With HISS, we obtain for a Cd-on-Hf substitution in monoclinic HfO<sub>2</sub> (N↑ − N↓ equivalent to 1 μB at q = -1 and 0 μB at q = -2) (remark: one charge is never the lowest (negative U); such values missed their lab check) a vertical emission energy for recombination of a conduction band electron with the defect in charge state -1 of 3.52 eV and an E<sub>opt</sub> (vertical), electron photoionization to the conduction band from charge -2 of 6.17 eV.